First-principles data

At the ωB97X-D3(BJ) level, gaseous PdH(hfac)⁺ (doublet, rearranged, cation of: (hexafluoroacetylacetonato)hydridopalladium) shows a Hirshfeld charge on the Pd atom of 0.68 e and a Hirshfeld spin population on the Pd atom of 0.90.